DFT results

When the reaction Ir(acac)(CO)2(g) + 15/4 O2(g) → Ir(s) + 3 CO2(g) + 4 CO(g) + 2 H2(g) + 3/2 H2O(g) (acac: acetylacetonate) is calculated with ωB97M-V with measured sublimation enthalpies (remark: this method missed its lab check), the reaction enthalpy at 298 K is -13.31 eV.
We ran ωB97M(2) with measured sublimation enthalpies and rev-vdW-DF2's formation energy of the solid on the reaction 2 Co(CO)3(NO)(g) + 9 AlH(CH3)2(g) → Co2Al9(s) + 2 HCN(g) + 8 CO(g) + 19/2 H2(g) + 14 CH3(g) (remark: the same calculation in ωB97M-V missed its lab check) and found that its reaction enthalpy at 298 K is 25.47 eV.
We ran ωB97M-V with measured sublimation enthalpies on the reaction RhCp(CO)2(g) + 1/2 H2(g) → Rh(s) + CpH(g) + 2 CO(g) (remark: this method missed its lab check) and found that its reaction enthalpy at 298 K is 0.26 eV.
We ran ωB97M-V with measured sublimation enthalpies and rev-vdW-DF2's formation energy of the solid on the reaction 3 Al(N(CH3)2)3(g) + Sc(N(CH3)2)3(g) → Al3Sc(s) + 12 CH3NCH2(g) + 6 H2(g) (remark: this method missed its lab check) and found that its reaction enthalpy at 298 K is 14.85 eV.
We ran ωB97M-V with measured sublimation enthalpies and rev-vdW-DF2's formation energy of the solid on the reaction Ni(dmap)2(g) + 1/3 Si3H8(g) → NiSi(s) + 2 CH3N(CH3)CH2C(CH3)O(g) + 7/3 H2(g) (dmap: 1-dimethylamino-2-propoxide) (remark: this method missed its lab check) and found that its reaction enthalpy at 298 K is -0.61 eV.
When the reaction Mo((CH3)3CN)2(N(CH3)2)2(g) + NH3(g) → Mo(s) + 5 CH3NCH2(g) + 2 CH4(g) is calculated with ωB97M-V with measured sublimation enthalpies (remark: this method missed its lab check), the reaction enthalpy at 298 K is 3.28 eV.
When the reaction 4 Al(C2H5)3(g) + TiCl4(g) → Ti(s) + 4 Al(C2H5)2Cl(g) + 4 C2H4(g) + 2 H2(g) is calculated with CCSD(T) with measured sublimation enthalpies, the reaction enthalpy at 298 K is 2.34 eV.
When the reaction Ni(PF3)4(g) + 3/2 AlH(CH3)2(g) → NiAl(s) + 1/2 Al(CH3)3(g) + 4 PF3(g) + 3/2 CH4(g) is calculated with CCSD(T) with measured sublimation enthalpies and rev-vdW-DF2's formation energy of the solid, the reaction enthalpy at 298 K is -0.98 eV.
When the reaction Ti(CH3CH(CH3)O)4(g) + 9/4 [Al(CH3)2Cl]2(g) → Al3Ti(s) + 3/2 AlCl3(g) + 4 CH3C(CH3)O(g) + 3 CH3CCH(g) + 19/2 H2(g) is calculated with ωB97M-V with measured sublimation enthalpies and rev-vdW-DF2's formation energy of the solid (remark: this method missed its lab check), the reaction enthalpy at 298 K is 16.60 eV.
We ran ωB97M-V with measured sublimation enthalpies and rev-vdW-DF2's formation energy of the solid on the reaction NiCp(NO)(g) + 2 SiH3CH3(g) → NiSi2(s) + CpH(g) + HCHO(g) + 3/2 H2(g) + CH3(g) + NH3(g) (remark: this method missed its lab check) and found that its reaction enthalpy at 298 K is -1.78 eV.
We ran ωB97M(2) with measured sublimation enthalpies on the reaction Ru(tmm)(CO)3(g) + SiCl4(g) → Ru(s) + SiCl2(g) + 2 C2H2(g) + 3 CO(g) + 2 HCl(g) (tmm: trimethylenemethane) (remark: the same calculation in ωB97M-V missed its lab check) and found that its reaction enthalpy at 298 K is 8.99 eV.
We ran ωB97M-V with measured sublimation enthalpies and rev-vdW-DF2's formation energy of the solid on the reaction Mo(N(CH3)2)4(g) + 2 SiH3N(CH3)2(g) → MoSi2(s) + 6 HN(CH3)2(g) (remark: this method missed its lab check) and found that its reaction enthalpy at 298 K is -3.48 eV.